Calculated properties

An ordered monolayer of the phosphonic acid C11H23O3P (R-PO(OH)2 → RPO3H* + ½ H2, R = undec-10-enyl) on clean RuAl(110) surface was studied in BEEF-vdW on rev-vdW-DF2 geometries (remark: this kind of calculation missed its lab check; r2SCAN+rVV10's magnetism here may be an artefact), where its surface coverage giving the lowest energy per molecule, out of 3.19 and 3.99 equals 3.19 molecules/nm². An ordered monolayer of the thiol C12H10S (R-SH → RS* + H*, R = biphenyl-4-yl, H* on a surface anion) on clean rutile TiO2 (110) surface was studied in optB88-vdW on rev-vdW-DF2 geometries (remark: this kind of calculation missed its lab check; sensitive to the slab's thickness; at one density or more, not every molecule is bonded to the surface; at one density or more, protons moved, so the layer isn't quite the equation's product), where its surface coverage that minimizes the energy per molecule (out of 2.61, 3.49 and 5.23) equals 2.61 molecules/nm². An ordered monolayer of the thiol C12H23F3S (R-SH → RS* + ½ H2, R = 12,12,12-trifluorododecyl) on bare Pt(111) substrate was studied in BEEF-vdW on rev-vdW-DF2 geometries (remark: this kind of calculation missed its lab check), where its surface coverage that minimizes the energy per molecule (out of 3.75, 4.28 and 5) equals 3.75 molecules/nm². An ordered monolayer of the silanetriol C6H3F5O3Si (O-H* + R-Si(OH)3 → O-Si(OH)2R* + H2O, R = pentafluorophenyl) on hydroxylated α-Al2O3(0001), with 15.3 bridging OH per nm² was studied in r2SCAN+rVV10 on rev-vdW-DF2 geometries (remark: this kind of calculation missed its lab check; the silanes aren't cross-linked), where its surface coverage giving the lowest energy per molecule, out of 2.56 and 3.41 equals 2.56 molecules/nm². Within r2SCAN+rVV10 on rev-vdW-DF2 geometries, an ordered monolayer of the thiol C10H5F17S (R-SH → RS* + H*, R = 1H,1H,2H,2H-perfluorodecyl, H* on a surface anion) on clean GaN(10-10) surface (remark: this kind of calculation missed its lab check) is found to have a surface coverage that minimizes the energy per molecule (out of 2.03, 2.43 and 3.04) of 2.03 molecules/nm². An ordered monolayer of the carboxylic acid C12H24O3 (R-COOH → RCOO* + ½ H2, R = 11-hydroxyundecyl) on bare Ir(111) substrate was studied in BEEF-vdW on rev-vdW-DF2 geometries (remark: this kind of calculation missed its lab check), where its surface coverage that minimizes the energy per molecule (out of 3.93, 4.49 and 5.24) equals 4.49 molecules/nm². Within optB88-vdW on rev-vdW-DF2 geometries, an ordered monolayer of the amine C12H27N (R-NH2 → RNH2*, R = dodecyl) on bare Pd(111) (remark: this kind of calculation missed its lab check; r2SCAN+rVV10's magnetism here may be an artefact) is found to have a surface coverage that minimizes the energy per molecule (out of 3.81, 4.36 and 5.09) of 3.81 molecules/nm². An ordered monolayer of the alkyne C12H5F17 (C-H* + R-C≡CH → C-CH=CHR*, R = 1H,1H,2H,2H-perfluorodecyl) on H-terminated (111) face of diamond, one H on every top C atom was studied in r2SCAN+rVV10 on rev-vdW-DF2 geometries (remark: this kind of calculation missed its lab check), where its surface coverage that minimizes the energy per molecule (out of 2.61, 3.04 and 3.65) equals 3.04 molecules/nm². An ordered monolayer of the thiol C11H22S (R-SH → RS* + H*, R = undec-10-enyl, H* on a surface anion) on bare monoclinic ZrO2(-111) was studied in r2SCAN+rVV10 on rev-vdW-DF2 geometries (remark: this kind of calculation missed its lab check; at one density or more, protons moved, so the layer isn't quite the equation's product), where its surface coverage giving the lowest energy per molecule, out of 2.25 and 4.51 equals 2.25 molecules/nm². An ordered monolayer of the thiol C11H24OS (R-SH → RS* + H*, R = 11-hydroxyundecyl, H* on a surface anion) on clean AlN(10-10) surface was studied in BEEF-vdW on rev-vdW-DF2 geometries (remark: this kind of calculation missed its lab check), where its surface coverage that minimizes the energy per molecule (out of 2.59, 3.24 and 4.32) equals 3.24 molecules/nm². Within r2SCAN+rVV10 on rev-vdW-DF2 geometries, an ordered monolayer of the alcohol C10H5F17O (R-OH → RO* + H*, R = 1H,1H,2H,2H-perfluorodecyl, H* on a surface anion) on bare tetragonal SrTiO3(001), TiO2-ended (remark: this kind of calculation missed its lab check) is found to have a surface coverage that minimizes the energy per molecule (out of 1.65, 2.2 and 3.3) of 1.65 molecules/nm². Within optB88-vdW on rev-vdW-DF2 geometries, an ordered monolayer of the phosphonic acid C11H26NO3P (R-PO(OH)2 → RPO3H* + ½ H2, R = 11-aminoundecyl) on bare Ni(111) substrate (remark: this kind of calculation missed its lab check) is found to have a surface coverage that minimizes the energy per molecule (out of 3.21, 3.85 and 4.81) of 4.81 molecules/nm². Within optB88-vdW on rev-vdW-DF2 geometries, an ordered monolayer of the carboxylic acid C13H23F3O2 (R-COOH → RCOO* + ½ H2, R = 12,12,12-trifluorododecyl) on bare Al(111) substrate (remark: this kind of calculation missed its lab check) is found to have a surface coverage that minimizes the energy per molecule (out of 3.63, 4.15 and 4.84) of 4.15 molecules/nm². Within rev-vdW-DF2, an ordered monolayer of the sulfonic acid C10H5F17O3S (R-SO3H → RSO3* + H*, R = 1H,1H,2H,2H-perfluorodecyl, H* on a surface anion) on uncoated wurtzite-phase ZnO (10-10) (remark: this kind of calculation missed its lab check) is found to have a surface coverage that minimizes the energy per molecule (out of 1.99, 2.39 and 2.98) of 2.98 molecules/nm². An ordered monolayer of the alkyne C12H5F17 (R-C≡CH → RCC* + ½ H2, R = 1H,1H,2H,2H-perfluorodecyl) on clean TiN(100) surface was studied in r2SCAN+rVV10 on rev-vdW-DF2 geometries (remark: this kind of calculation missed its lab check), where its surface coverage that minimizes the energy per molecule (out of 2.8, 3.2 and 3.74) equals 3.20 molecules/nm². An ordered monolayer of C6H6O (R-OH → RO* + ½ H2, R = phenyl) on bare Ru(0001) substrate was studied in rev-vdW-DF2 (remark: this kind of calculation missed its lab check; at one density or more, a ring has leant over, and binds through its carbons), where its surface coverage that minimizes the energy per molecule (out of 3.17, 3.97 and 4.54) equals 3.97 molecules/nm².